Computed values

Na₂BaBeI₆ (Cmc2₁, no. 36) | r2SCAN meta-GGA | formation energy -1.38 eV/atom
Sc₃InSe₆ (C222, no. 21) | r²SCAN+rVV10 | density 4.93 g/cm³ | cohesive energy 4.77 eV/atom
LiCuTe (P63mc) | r²SCAN+rVV10 | formation energy -0.59 eV/atom
PtAlCrSe₄ (C2/m, no. 12) | r²SCAN+rVV10 | theoretical band gap 0.00 eV
Na₄MoSe₅ (P1, no. 1) | r2SCAN meta-GGA | formation energy -0.95 eV/atom
NpPd₂Sb (Pnma, no. 62) | r²SCAN+rVV10 | formation energy -0.74 eV/atom
Gd₄O₅ (P4₂mc, no. 105) | r2SCAN meta-GGA | largest atomic moment 6.93 μB | magnetisation 0.00 T | lead of parallel spins over the best other order -10 meV per magnetic atom
Cu₂TaO₄ (I4₁/amd, no. 141) | r2SCAN meta-GGA | largest atomic moment 0.39 μB | magnetisation 0.13 T | size of the spin polarisation at Fermi level 100 % | lead of parallel spins over the best other order 8 meV per magnetic atom